First-principles data

scandium(III) selenide in #70, Zr at the Sc position (ZrSc), site 16g at 0.12 0.12 0.04
functional: r²SCAN with HSE06 band edges
remark: further charges may be stable
ε(+/0) − Ev: 1.44 eV
Ec − ε(+/0): 0.02 eV

chromium trioxide in #40, Cr vacancy (VCr)
functional: r²SCAN+rVV10 with HSE06 band edges
ZPL energy for electron capture by the +1 charge state: 2.23 eV
Franck–Condon shift for electron capture at charge +1: 0.68 eV
avg. phonon energy (e⁻ capture at q = +1): 67 meV
classical energy barrier to non-radiative electron capture by the defect in charge state +1: 0.90 eV
peak emission energy Eem for electron capture at charge +1 (if radiative): 1.56 eV
emission FWHM at 300 K for electron capture in charge state +1: 0.54 eV

ZnZrNb2O8 in P2, Zr on Zn's site
functional: r²SCAN with HSE06 band edges
remark: further charges may be stable
PL FWHM (300 K, hole capture, initial charge +1): 0.64 eV

(10-11)-oriented intermetallic Ni3Cu surface in #166, Ni termination above Ni and Ni
functional: r²SCAN
electron work function: 4.60 eV

CaGe(BO3)2 in #148, Li at the Ca position (LiCa)
functional: r²SCAN with HSE06 band edges
remark: further charges may be stable
ε(0/-) − Ev: 1.66 eV
Ec − ε(0/-): 5.04 eV

antimony telluride in #12, Sb vacancy (VSb), site 4i at 0.02 0 0.29, in the growth that favours it most
functional: r²SCAN+rVV10 with HSE06 band edges
E_form (EF at midgap): 0.35 eV

zinc oxide, Al–Mg defect pair (AlZn–MgZn)
functional: PBE0
complex binding energy (Al(Zn)⁺ + Mg(Zn)⁰ -> (Al(Zn)–Mg(Zn))⁺, energy cost of separating the pair): 0.00 eV

indium aluminum antimonide (In3AlSb4) in #215, interstitial Sb (Sb(i))
functional: r²SCAN+rVV10 with HSE06 band edges
N_unpaired (q = +1): 0.00
N_unpaired (q = 0): 1
N_unpaired (q = -1): 0.00